DFT results

1. Hf2V3Ag in R-3m, no. 166: HSE06 calculated energy gap 0.0 eV